Formula, Symmetry, System, Functional, Remark, Result
chromium ditelluride, -, "two-dimensional (2D) nanosheet, -0.8% uniaxial strain along the shortest lattice vector", PET-OMat-S (machine-learned potential), -, energy difference ΔE with respect to the unstrained lattice 0.217 meV atom⁻¹; 2D uniaxial stress σ (positive in tension) -0.192 N/m
InGaNAs, "R3m, rhombohedral", -, SevenNet-0 (machine-learned potential), without LO-TO splitting, maximum zone-center phonon frequency (no LO-TO splitting) 479 cm^-1
bismuth telluride, -, "two-dimensional (2D) nanosheet, strained +0.75% along both in-plane axes", HSE06+D4, -, ionization energy 5.86 eV
CdNiF4, "P4/mmm, tetragonal", -, DFT (LDA), not the ground state, formation enthalpy -1.84 eV per atom
Y2AlN3, Immm, -, DFT-PBEsol, -, B_0 180 GPa
Mo3SnS5Se3, P3m1, -, DFT (r2SCAN), -, theoretical energy gap 0.20 eV
ReSeTe, -, two-dimensional (2D) nanosheet, DFT (r2SCAN), -, density of states within about 0.2 eV of the Fermi energy 0.639 states/eV per atom
W2MoS3Se3, "Cm, monoclinic", "+1.6% biaxial strain in (001), no Poisson relaxation", optB88-vdW, -, energy difference ΔE with respect to the unstrained lattice 4.132 meV atom⁻¹; average in-plane stress (tensile positive) 1.961 GPa
GeBiSb3Te7, "P3m1, trigonal", -, r2SCAN+rVV10, -, cell volume per atom 32.1 Å^3/atom
selenium, "C2/m, monoclinic", -, DFT (LDA), doubtful, density of states within about 0.2 eV of the Fermi energy 0.129 states/eV per atom
Fe6PtGe, "P4/mmm, tetragonal", -, DFT (r2SCAN), doubtful: it includes the strain energy of another functional's geometry, formation enthalpy -0.10 eV per atom
CoCuAl, "Pmmm, orthorhombic", -, MACE-MPA-0 (machine-learned potential), without LO-TO splitting, maximum zone-center phonon frequency (no LO-TO splitting) 351 cm^-1
AlTa, "P3m1, trigonal", -, PET-OMAD-S (machine-learned potential), -, cell volume per atom 17.0 Å^3/atom
K5CuS3, "P-62m, hexagonal", lattice fixed to that of K5NaS3, B3LYP, -, theoretical lowest direct band-gap energy E_dir 2.051 eV
LaPt2B, "P6222, hexagonal", under biaxial strain of +3% in the (0001) plane, DFT-PBE, -, relative change in the (0001) interplanar spacing -4.247 %
ordered W0.25Mo0.75N, "P-3m1, trigonal", -1.5% strain applied along the [0001] axis, DFT-PBEsol, -, "density of states within about 0.2 eV of the Fermi energy 0.359 states/eV per atom; energy difference ΔE with respect to the unstrained lattice 5.337 meV atom⁻¹; σ (uniaxial, tension positive) -11.13 GPa"